Formula	Symmetry	Theory	Remark	Result
Tl2Cu2PaS4	C2/m	DFT-HSE06	-	magnitude of the largest Pa magnetic moment within atomic spheres 0.89 Bohr magnetons
CsYSnI6	P312, no. 149	r2SCAN+rVV10	-	occupation n_5p per I atom 5.4; occupied I 5p band center relative to the valence band maximum -1.78 eV
Ca2Ni3AgSb4	P-4m2, no. 115	DFT-r2SCAN	-	average Bader volume of Ca 14.6 Å3; average Bader volume of Ni 16.6 Å3; average Bader volume of Ag 20.8 Å3; average Bader volume of Sb 27.2 Å3
BiCoSnO5	C2/c, no. 15	r2SCAN+U shifted to the HSE06 gap	-	refractive index at 589 nm at 30° to the c axis 2.25; refractive index n at 54° from [100] (λ = 589 nm) 2.35; refractive index for 589 nm light polarised parallel to the b-axis 2.43
C4H4N2OS	P2_1/c, no. 14	r2SCAN+rVV10 shifted to the HSE06 gap	-	static refractive index n(0) 1.93; electronic contribution to the dielectric constant 3.74; index of refraction at 589 nm 2.04; optical birefringence (λ → ∞) 0.628; birefringence at a wavelength of 589 nm 0.768; reciprocal dispersive power 9.6
Mg8InGa2	P-1	DFT-r2SCAN	metallic, and in good metals electrons carry most of the heat	K/μ 2.25; P-wave velocity V_P 4.75 km/s; transverse wave speed c_T 2.51 km/s; Debye sound velocity v_D 2.80 km/s; Debye temperature 302 K; minimum lattice contribution to the thermal conductivity 0.71 W m⁻¹ K⁻¹
Ba4Pt2In3	C2/m, no. 12	DFT-r2SCAN	-	unscreened Drude ħω_p 2.47 eV; minimum Drude plasma frequency over polarization directions 1.87 eV; lowest plasmon frequency 9.24 eV; localized surface plasmon resonance quality factor −ε_1/ε_2 at 633 nm 0.35; solar energy absorption of an opaque layer 45 %; visible light transmission (VLT) through a 10 nm film 41 %
La4AgGaO	Cmcm, no. 63	DFT-r2SCAN	-	optical dielectric constant (real part, 633 nm) -2.1; imaginary dielectric function ε_2(633 nm) 16
FeCo6Ge	P-6m2, no. 187	DFT-r2SCAN	-	R at λ = 450 nm 65 %; R at λ = 550 nm 64 %; R at λ = 633 nm 63 %; R at λ = 650 nm 64 %
InAlCr2O6	R3, no. 146	r2SCAN+U	-	electron effective mass m_n* (density of states) 3.8 m₀; effective density of states for electrons at room temperature 1.8e+20 cm⁻³; splitting between the lowest CB and the next like-spin CB 0.24 eV; exchange splitting between the conduction band minima of the two spin channels 0.72 eV; hole mass 8.8 m₀; m*_DOS,h 15 m₀
Nb6Mo5Cu	Immm, no. 71	DFT-r2SCAN	-	imaginary part of the dielectric constant due to interband transitions at 3 eV 21; imaginary part of the dielectric constant due to interband transitions at 5 eV 16
KBaRhF6	F-43m, no. 216	DFT-r2SCAN	-	V_zz at the K nucleus 0.00 ×10²¹ V/m²; V_zz at the Ba nucleus 0.00 ×10²¹ V/m²; V_zz at the Rh nucleus 0.00 ×10²¹ V/m²; V_zz at the F nucleus 12.7 ×10²¹ V/m²; electric field gradient asymmetry η at the fluorine nucleus 0.18
ZrAu3Al2	P63/mmc	DFT-r2SCAN	-	V_zz at the Zr nucleus -4.77 ×10²¹ V/m²; electric field gradient asymmetry η at the zirconium nucleus 0.00; Zr NQCC (absolute value) 20.3 MHz; highest-frequency Zr NQR line 6.09 MHz; V_zz at the Al nucleus 1.79 ×10²¹ V/m²; electric field gradient asymmetry η at the aluminum nucleus 0.00
NaMgGaF6	P-31c, no. 163	DFT-r2SCAN	-	V_zz at the F nucleus 7.78 ×10²¹ V/m²; electric field gradient asymmetry η at the fluorine nucleus 0.60
Y6CO2N2	C2/m, no. 12	DFT-r2SCAN	-	CIELAB lightness L* 60; color coordinate a* 1; yellowness (b*) 7; chroma (C*_ab) 7
La2GeP	Cmcm, no. 63	r2SCAN+rVV10	-	elastic modulus c11 132 GPa; elastic modulus c12 47.3 GPa; elastic modulus c13 57.5 GPa; elastic modulus c22 123 GPa; elastic modulus c23 31.0 GPa; elastic modulus c33 126 GPa